DFT results

formula & space group & system & theory & remark & ¹¹B Fermi contact term A$_{iso}$ [MHz] & b(¹¹B) (A∥ = a + 2b) [MHz] \\
\hline
BN & F-43m & C on N's site next to a vacancy of N, charge +1, spin 1/2, about Cs symmetry, nucleus: B with 3 N at 1.48 to 1.49 Å, 2.92 Å from the atom with the most spin, mean of 2 alike & r²SCAN on HSE06 geometries & in a test radical the isotropic part was over 25% off the all-electron value & 26.2 & 10.6 \\